Calculated properties

At the PBEsol level, the hafnium zirconium niobium nitride HfZr₃Nb₂N₆ [#156] (under biaxial strain of +0.5% in the (0001) plane) shows a DOS within ~0.4 eV of EF of 0.374 states/eV per atom and a mean in-plane stress σ∥ (positive = tensile) of 2.330 GPa.
According to PBE, HfW₃S₄O₄ [#65] (under biaxial strain of +1.5% in the (001) plane) has a DOS within ~0.4 eV of EF of 0.400 states/eV per atom, an E_strained − E_unstrained of 6.453 meV atom⁻¹ and a mean in-plane stress σ∥ (positive = tensile) of 4.767 GPa.
According to PBE, CsFeSe2 [Immm] (no spin) (remark: doubtful) has a DOS within ~0.4 eV of EF of 0.998 states/eV per atom and a relative energy vs. the run started from ferromagnetic order of 257.2 meV per Fe atom.
According to r2SCAN+rVV10, Ta₄Nb₄As₃P₅ [#6] (+1.6% [100] uniaxial strain) has a DOS within ~0.4 eV of EF of 0.205 states/eV per atom.
According to LDA, the niobium molybdenum sulfide NbMoS₄ [#164] (under biaxial strain of -1.6% in the (0001) plane) (remark: doubtful: the average over energy may be far from the value at the Fermi level itself, and can even change the other way) has a DOS within ~0.4 eV of EF of 0.351 states/eV per atom.
According to LDA, the vanadium molybdenum nitride VMo₂N₃ [#187] (+2.4% biaxial strain in (11-20), no Poisson relaxation) has a DOS within ~0.4 eV of EF of 0.519 states/eV per atom.
At the PBEsol level, the titanium vanadium oxide TiVO₄ [#113] shows a DOS within ~0.4 eV of EF of 0.393 states/eV per atom, an electron spin polarization in an energy window around EF of 80.71 % and a largest on-site spin moment of 0.720 Bohr magnetons.
According to LAK, the tantalum vanadium selenide TaVSe₅ [#12] has a DOS within ~0.4 eV of EF of 0.418 states/eV per atom.